We ran r2SCAN meta-GGA on Sc2RuGe (space group P4/mmm) and found that its Sc 3d partial density of states at the Fermi level per eV per Sc atom is 0.22, its Ru 4d partial density of states at the Fermi level per eV per Ru atom is 0.37, its Ge 4s partial density of states at the Fermi level per eV per Ge atom is 0.064 and its Ge 4p partial density of states at the Fermi level per eV per Ge atom is 0.25.
When RbMgSn intermetallic (space group C2/m) is calculated with r2SCAN meta-GGA, the Mg NQCC (absolute value) is 8.60 MHz, the highest NQR transition frequency for Mg is 2.49 MHz, the EFG Vzz (Sn) is 25.2 ×10²¹ V/m² and the asymmetry parameter of the electric field gradient at Sn is 0.06.